At the DD-RSH-CAM level, Cu_Al in cubic Ga₇AlAs₈ in F-43m (ordered alloy) (remark: a further charge may be stable; this method missed its lab check) shows a maximum stable charge state of 0.00 e and a lowest value of q among the stable charge states of -2 e.
At the r2SCAN with HSE06 band edges level, As on O's site in HfZrO4 in Cmmm (on the 4g site with 1 Hf + 2 Zr neighbours at a mean 2.10 Å) (remark: a charge may not be stable; the carriers may be the host's own; this method missed its lab check) shows a maximum stable charge state of 7 e.
At the HSE06 level, Cd_Sb in orthorhombic antimony(III) selenide in Pnma (substitutional on Wyckoff letter c (multiplicity 4), selenium coordination number 6, mean neighbour distance 2.95 Å) (remark: not checked against measurements) shows a maximum stable charge state of 1 e and a lowest value of q among the stable charge states of -1 e.
According to HSE06, Na_Pb in galena (lead sulphide) (remark: this method missed its lab check) has a maximum stable charge state of 0.00 e and a lowest value of q among the stable charge states of -1 e.
According to DD-RSH-CAM, C on Cd's site in Mg3CdTe4 in P-43m (an ordered alloy) (remark: a further charge may be stable) has a maximum stable charge state of 2 e and a lowest value of q among the stable charge states of -2 e.
At the DD-RSH-CAM level, O_Te in cubic cadmium(II) telluride (remark: a charge may not be stable) shows a maximum stable charge state of 0.00 e and a lowest value of q among the stable charge states of -1 e.
According to HSE06, Rh_Al in tetragonal InAlP₂ in P-4m2 (remark: a charge may not be stable) has a maximum stable charge state of 2 e.
At the r2SCAN+rVV10 with HSE06 band edges level, Pdᵢ in triclinic Ge₄Se₃S in P-1 (ordered alloy) (remark: a lower state may be missing; a further charge may be stable; a charge may not be stable) shows a maximum stable charge state of 2 e and a lowest value of q among the stable charge states of 0.00 e.
At the r2SCAN with HSE06 band edges level, Fe_Mg in orthorhombic MgZnO₂ in Pmc2₁ (ordered alloy) (remark: this method missed its lab check) shows a maximum stable charge state of 1 e and a lowest value of q among the stable charge states of 0.00 e.
According to r2SCAN with HSE06 band edges, Pd_Ge in alpha-quartz germanium oxide in P3₁21 (remark: a charge may not be stable; a further charge may be stable; the carriers may be the host's own) has a maximum stable charge state of 4 e.
At the HSE06 level, I_S in triclinic Ge₄SeS₃ in P-1 (atomically ordered alloy, substitution at the 2i Wyckoff site, 3 neighbouring Ge atoms, average site–Ge distance 2.43 Å) (remark: a further charge may be stable; this method missed its lab check) shows a maximum stable charge state of 1 e and a lowest value of q among the stable charge states of 0.00 e.
According to HSE06, Oᵢ in 2H-molybdenum(IV) telluride (remark: a lower state may be missing; a charge may not be stable; a further charge may be stable; this method missed its lab check) has a maximum stable charge state of 0.00 e and a lowest value of q among the stable charge states of -1 e.
According to r2SCAN with HSE06 band edges, Rh_Ca in cubic calcium difluoride (CaF₂) in Fm-3m (remark: a further charge may be stable; the carriers may be the host's own; a charge may not be stable) has a maximum stable charge state of 3 e.
At the DD-RSH-CAM level, Ta_Zr in zircon (ZrSiO₄) (remark: this method missed its lab check) shows a maximum stable charge state of 1 e.
According to r2SCAN+rVV10 with HSE06 band edges, Cl_Sb in tetragonal GaAlSb₂ in P-4m2 (ordered alloy) (remark: a further charge may be stable) has a maximum stable charge state of 2 e.
At the DD-RSH-CAM level, Cl on Se's site in MgZnSe2 in P-4m2 (an ordered alloy) (remark: a charge may not be stable; a further charge may be stable; this method missed its lab check) shows a maximum stable charge state of 1 e and a lowest value of q among the stable charge states of -1 e.